Computed values

HO–Si–Si(O)–NH₂ surface dimer under +1% strain | Quantum ESPRESSO (PBE, equivalent core) | O 1s XPS peak shift -0.08 eV | Si(2p) core-electron binding energy shift at the left atom 0.79 eV | Si 2p chemical shift for the right-hand atom 1.03 eV
HO–Si(μ-O)Si(O)(O)–NH₂ dimer subjected to +0.5% strain | r2SCAN ΔSCF with a full core hole | O 1s XPS peak shift -0.51 eV | Si 2p chemical shift for the right-hand atom 3.53 eV
H₃C–Si(O)(O)–Si–OCH₃ surface dimer under +1% strain | r2SCAN ΔSCF with a full core hole | O 1s XPS peak shift -0.03 eV | Si(2p) core-electron binding energy shift at the left atom 2.13 eV
Cl–Si–O–Si(NH)–F dimers at +2% strain | VASP (PBE, half hole) | O 1s XPS peak shift -0.88 eV | Si(2p) core-electron binding energy shift at the left atom 1.70 eV